Calculated properties

We ran r2SCAN on the 10 non-hydroxyl O atoms (those within 4 Å of the defect) at interstitial H (charge -1; as a hydroxyl; nearest metals Zn at 2.4 Å, Zn at 2.5 Å, In at 2.7 Å, In at 2.8 Å and Ga at 3.2 Å) in amorphous InGaZnO4 generated with a cooling rate of 270 K/ps (remark: not checked against measurements; a learned potential made the glass; metals trap two of the electrons, and in HSE06 such forms are almost never as stable as charge +1; without the cell's charged background, about 0.2 eV higher per unit of positive charge) and found that its average defect-induced change in the initial-state O 1s binding energy of the same atoms is -0.12 eV.